[HSE] ordered In0.2Al0.8As0.4Sb0.6 (Cm), +2% uniaxial strain along [010]: first-shell In bond distance (max.) = 2.797 Å, mean ε_trans = -0.511 %
[HSE] indium sesquioxide (C2/m), +3% uniaxial strain along [100]: first-shell In bond distance (max.) = 2.814 Å, mean ε_trans = -0.648 %
[HSE] ordered In0.5Ga0.25Al0.25As0.75P0.25 (Cm), +1% biaxial strain in the (001) plane: first-shell In bond distance (max.) = 2.662 Å, perpendicular strain ε_⊥ along the (001) normal = -0.793 %
[r²SCAN] perovskite bismuth indate (Pna21), +2.4% biaxial strain in the (001) plane (remark: doubtful: two programs disagree under PBEsol): first-shell In bond distance (max.) = 2.258 Å
[r²SCAN] In4BSb5 (Imm2), +1% biaxial strain in the (001) plane: first-shell In bond distance (max.) = 2.857 Å, perpendicular strain ε_⊥ along the (001) normal = -0.979 %
[r²SCAN] Ba2AuIn3 (Cm), +3% biaxial strain in the (001) plane: first-shell In bond distance (max.) = 3.259 Å, perpendicular strain ε_⊥ along the (001) normal = -2.467 %
[r²SCAN] CdInGaSe2Te2 (C2), at 1 GPa: first-shell In bond distance (max.) = 2.784 Å, relative volume change = -2.995 %
[r²SCAN] Ag2In (Cmcm), -0.75% biaxial strain in the (001) plane: first-shell In bond distance (max.) = 3.109 Å
[GGA-PBEsol] InGa2N3 (Imm2), -1% biaxial strain in the (100) plane: first-shell In bond distance (max.) = 2.141 Å, perpendicular strain ε_⊥ along the (100) normal = 0.671 %
[r2SCAN+D3(BJ)] InGa5Te3Se3 (Cm), -1% uniaxial strain along [010]: first-shell In bond distance (max.) = 2.814 Å, mean ε_trans = 0.268 %
[r²SCAN] AuInTe2 (P1): first-shell In bond distance (max.) = 2.936 Å
[r²SCAN] Sc2InAlN4 (Pm), +1.5% biaxial strain in the (010) plane: first-shell In bond distance (max.) = 2.233 Å, perpendicular strain ε_⊥ along the (010) normal = -1.345 %